First-principles data

| compound | case | theory | remark | Ti 2p initial-state CLS induced by the defect, mean over 2 atoms at a distance of 2.2 Å from the defect centre, 3rd highest in value among 3 atom classes at that distance [eV] | initial-state Ti 2p binding-energy shift caused by the defect, mean over 2 atoms 2.2 Å from the defect's centre, the 2nd highest in value of 3 sorts there [eV] | defect-induced ΔE_B(Ti 2p) (initial state, one atom 2.2 Å from the defect center, highest of 3 distinct values there) [eV] | defect-induced initial-state ΔE_B(N 1s) for one atom at a distance of 2.8 Å from the defect center [eV] | defect-induced initial-state ΔE_B(O 1s) for one atom at a distance of 2.9 Å from the defect center [eV] | defect-induced initial-state ΔE_B(N 1s) for one atom at a distance of 2.9 Å from the defect center [eV] |
|---|---|---|---|---|---|---|---|---|---|
| MIM structure with a monoclinic HfO2(010) dielectric and TiN(001) electrodes | N vacancy (in the electrode's outer plane; nearest its centre are Ti at 2.2 Å, Ti at 2.2 Å and Ti at 2.2 Å) in a stack | PBEsol on r2SCAN geometries | atoms' shifts narrowly missed their lab check; one small model of the interface; the stack has a lower, rebuilt form | -0.29 | -0.21 | -0.11 | -0.02 | 0.15 | 0.07 |